HSE06 hybrid DFT predicts that Cs3C2Br [Cm] has a theoretical band gap of 3.45 eV.